Calculated properties

| Crystal | Space group | System | Functional | Remark | Result |
|---|---|---|---|---|---|
| the reaction Al(CH3CH(CH3)O)(CH3)* → Al(CH3CH(CH3)O)* + CH3* on Al-terminated Al3Ti(110) | - | - | r²SCAN+rVV10//rev-vdW-DF2 | the same calculation in rev-vdW-DF2 missed its lab check; the top lies below the separated reactants or products | activation energy from the adsorbed reactant 0.95 eV |
| one Rh atom on free-standing monolayer 1H-MoS2 with Re in place of one Mo | - | at the transition state for passing through | r²SCAN+rVV10 | - | shortest Rh–Mo interatomic distance 2.56 Å; E_def(sheet) 6.53 eV |
| reaction 4/3 RuAl(s) + Al(CH3)2Cl(g) → 2/3 Ru2Al3(s) + 1/3 AlCl3(s) + 1/2 C(s) + 3/2 CH4(g) | - | - | rev-vdW-DF2 | this method missed its lab check, putting depositions too far uphill | ΔE_rxn (electronic) -1.63 eV; Gibbs reaction energy at 200 °C, all gases at 1 bar each -1.45 eV; Gibbs reaction energy at 300 °C, all gases at 1 bar each -1.41 eV; Gibbs reaction energy at 400 °C, all gases at 1 bar each -1.38 eV |
| bare Mo(110) | - | reaction RuCp2 → Ru(C5H5)* + C5H5* (RuCp2 = bis(cyclopentadienyl)ruthenium), 1.12 nm² cell | rev-vdW-DF2//r²SCAN+rVV10 | r2SCAN+rVV10 missed its lab check on barriers; a higher saddle may lie on the way; crowded by its periodic images | saddle-point energy relative to the isolated reactants -2.57 eV |
| gaseous Si(SiH3)2 | - | name: bis(silyl)silicon | binary-encounter-Bethe (BEB) theory on Hartree-Fock orbitals with an ωB97M-V threshold | not checked against measurements | maximum total ionisation cross section by electron impact 13.1 Å²; electron energy at the peak of the ionisation cross section 55 eV |
| subsurface interstitial S under the Al/Sc-terminated Al3Sc(111) surface | - | 1.1 S atoms/nm², most stable site up to 2.15 Å deep | RPBE on rescaled rev-vdW-DF2 geometries | the same calculation in rev-vdW-DF2 missed its lab check on pure metals; metastable, as a structure with a displaced host atom lies over 1 eV lower | ΔE_abs of S vs. gas-phase H₂S − H₂ (negative = exothermic) 0.88 eV; energy difference ΔE with respect to S at the surface adsorption site 2.68 eV |
| bare GaAs(110) | - | surface Ga atom (bonded to 3 As, and to O of the adsorbate; 0.5 Å below the adsorbate-free surface's top heavy atom) beside intact adsorbed acetic acid, coverage 0.74 per nm² | r²SCAN on r²SCAN+rVV10 geometries | - | ground-state Bader charge of Ga 0.88 e; Ga Bader charge (core-hole state, incl. hole charge) 0.85 e |
| Ge–H bond cleavage by F⁻ in the germanium cluster model GeH(GeH₃)(OH)–H in aqueous solution | - | plus 3 explicit H2O, etchant conc. 1 M, proceeding associatively | ωB97M-V/SMD//B3LYP-D4 | this method missed its lab check; no saddle was found, so a constrained structure stands in for it | Gibbs free energy of TS2 (Ge–H bond cleavage) relative to the separated reactants at 25 °C 145.8 kJ/mol |
| HBr adsorbed on α-quartz SiO2(0001) with 9.7 geminal silanols per nm² | - | coverage 0.70 per nm², intact | CCSD(T)-corrected RPA+rSE//r²SCAN+rVV10 | not checked against measurements | adsorption energy (negative if bound) -0.22 eV |
| F⁻-promoted Si–O bond hydrolysis of the SiO₂ cluster model Si(OSiH₃)₂F-OSiH₃ in water | - | plus 3 explicit H2O, etchant conc. 1 M, proceeding associatively | LC-ωPBE-D3(BJ)/SMD//B3LYP-D4 | this method missed its lab check; the change with temperature is unreliable | common logarithm of the transition-state theory (TST) rate per bond per second in 1 molar etchant at 80 °C 3.4 |
| amorphous indium zinc oxide with an atomic In:Zn ratio of 1:5 | - | Zn atom (bonded to 5 O at 1.94 to 2.41 Å), quenched sample no. 2, free of defects | r²SCAN with semicore states | such values missed their lab check; a learned potential made the glass; the sign means little, as η is near 1 | ⁶⁷Zn quadrupole coupling constant (C_Q) 23.0 MHz |
| isolated neutral Cl–Pb atom pair | - | ΔE = E_pair − ΣE_atom, lowest electronic state identified | scalar-relativistic CCSD(T) | not checked against measurements; lacks spin-orbit coupling, which matters here | E_int at R = 1 Å 167.5 eV; E_int at R = 1.1 Å 111.1 eV; E_int at R = 1.2 Å 74.42 eV; E_int at R = 1.3 Å 49.65 eV; E_int at R = 1.4 Å 32.57 eV; E_int at R = 1.5 Å 20.71 eV |
| gas-phase reaction SiEt(NMe2)3 → SiH(NMe2)3 + C2H4 | - | - | transition-state theory on ωB97M(2)//PBE0-D3(BJ) | not checked against measurements | lg(k∞/s⁻¹) at T = 200 °C -28.7; lg(k∞/s⁻¹) at T = 300 °C -21.5; lg(k∞/s⁻¹) at T = 400 °C -16.5 |
| antipolar Pbca HfO₂ co-doped with 3.12% Al and 3.12% Sc on the cation sublattice and charge-compensated by 1.56% vacancies on the O sublattice | - | 0 GPa, Hf₃₀AlScO₆₃ quasirandom supercell, single configuration | PBEsol | not checked against measurements | ΔE vs. Pca2_1 -12.5 meV per formula unit |
| clean anatase TiO₂(101) surface | - | Cl atom (bonded to 2 Ti of the surface) of the adsorbed product of the step MoO2Cl* → MoO2* + Cl* (earlier: MoO2Cl2 dissociates at its bond to Cl), adsorption density 0.86 nm⁻² | HSE06 ΔSCF on r²SCAN+rVV10 geometries | its lab check passed, but had no case like this; the product may have lower forms | Cl 2p3/2 core-level binding energy (CLBE, from the surface's pre-adsorption vacuum level, aligned to one measured peak) 204.01 eV |
| Si(100)-(2×1) fully terminated by H–Si–Si–OH dimers, all oriented the same way along the row | - | reaction O-H* + SiH2Cl2 → O-SiH2Cl* + HCl (first ligand exchange), in-plane supercell area of 1.18 nm² | r²SCAN+rVV10 | this method missed its lab check on barriers | ΔE‡ relative to the adsorbed reactants 0.45 eV; ΔETS (vs. separated reactants) -0.03 eV; reverse barrier height measured from the adsorbed product state 0.61 eV; overall barrier Eb (biggest climb from any state to a downstream state, up to and including desorption) 0.45 eV |
| amorphous In-Ga-Zn oxide (In:Ga:Zn = 2:1:1) | - | In atom (bonded to 6 O; 3.99 Å from the defect) at an O vacancy holding one H (charge +1; as H on metal; the missing O was bonded to 3 In and 1 Zn; nearest metals In at 1.9 Å, In at 2.5 Å, Zn at 2.6 Å, In at 2.7 Å and In at 3.3 Å) | r2SCAN | such values missed their lab check, which had only other elements; a learned potential made the glass; includes a lasting rearrangement of the glass | indium-115 quadrupolar coupling C_Q -250 MHz; electric field gradient asymmetry parameter 0.19 |
| melt-quenched amorphous InGaZnO₄ (quench rate 3 K/ps) | - | O atom (bonded to 2 In, 1 Ga and 1 Zn; 3.77 Å from the defect) at an O vacancy holding two H (charge 0; as two H on metals; the missing O was bonded to 1 In, 1 Ga and 2 Zn; nearest metals Ga at 1.9 Å, Zn at 2.2 Å, In at 2.4 Å, Zn at 2.5 Å and Ga at 3.5 Å) | HSE06 on r²SCAN geometries | such values missed their lab check; a learned potential made the glass | ¹⁷O NMR quadrupolar coupling parameter C_Q -2.81 MHz |
| the gas-phase reaction ZnMe(OMe) → ZnMe + OMe | - | - | ωB97M-V//PBE0-D3(BJ) | not checked against measurements | bond strength as the dissociation enthalpy at T = 298 K 355.8 kJ/mol; G(products) − G(reactants) at 298 K and 1 bar 314 kJ/mol; G(products) − G(reactants) at 500 K and 1 bar 283 kJ/mol; G(products) − G(reactants) at 700 K and 1 bar 252 kJ/mol |
| the gas-phase reaction Si(CH3)3(OCH(CH2N(CH3)2)(CH3)) → CH3CHCHN(CH3)CH3 + Si(CH3)3(OH) | - | - | transition-state theory on ωB97M-V//PBE0-D3(BJ) with Lindemann falloff | this method missed its lab check on main-group rates | log10 k (s⁻¹) at 300 °C in 100 Pa N₂ -10.0 |
| adsorbed CH₃F on Ni/Si-terminated NiSi(111) | - | - | rev-vdW-DF2 | - | zero-point energy change on adsorption (ΔZPE) 0.02 eV; net adsorbate charge (Bader partitioning of the electron density) -0.04 e; adsorption-induced work function change at a coverage of one adsorbate per 1.16 nm² -0.33 eV; highest-frequency harmonic mode of the adsorbate 3039 cm-1 |
| amorphous SiC:H dielectric whose H atomic fraction is 42% (represented by Si₄₀C₄₄H₆₀) | - | one NO molecule, bottleneck in one amorphous cell, ringed by 9 Si and 9 C atoms, centred 1.74 Å from the closest atom of the unperturbed matrix, shortest contact d(O–H) = 1.89 Å, at the TS | r²SCAN+rVV10 | the glass is a bond-switching model; the search can miss sites where the gas takes an electron or reacts; for the intact gas, which may also react with the glass; the gas is partly an ion, which semilocal DFT favours; the barrier is only a lower bound for its path; a lower path may be missing | largest harmonic wavenumber of the guest species with the host immobilized 1650 cm-1; harmonic wavenumber ν̃ of the 2nd highest guest mode in a rigid glass matrix 440 cm-1; 3rd highest harmonic vibrational wavenumber of the guest in the rigid glass 310 cm-1; 4th largest harmonic wavenumber of the guest species with the host immobilized 230 cm-1; 5th largest harmonic wavenumber of the guest species with the host immobilized 170 cm-1 |
| β-Si3N4 | P63/m | Ag migration by the interstitial mechanism, path: the lowest for long-range travel along one line, charge 0 | HSE06 | not checked against measurements | migration barrier 0.07 eV; migration volume (positive if pressure raises the barrier) 0.0 Å3 |
| the aqueous oxidation of the Si-Ge bond of SiH2(OH)-GeH3 (a cluster model of SiGe) by H2O2 | - | 3 further explicit waters, etchant at 1 mol/L, multistep oxidation | ωB97M-V/C-PCM//B3LYP-D4 | this method missed its lab check | ΔGRC relative to isolated reactants (T = 25 °C) 26.2 kJ/mol; ΔG of the first intermediate (adduct) vs. separated reactants at 25 °C 88.3 kJ/mol; ΔG of the second intermediate vs. separated reactants (adduct, 25 °C) 35.0 kJ/mol; Gibbs energy of the third transition state relative to the separated reactants (Ge-O forms, Si-Ge breaks, O-O breaks and H transfer, 25 °C) 84.0 kJ/mol; free energy of the product complex with respect to the isolated reactants at 25 °C -440.9 kJ/mol |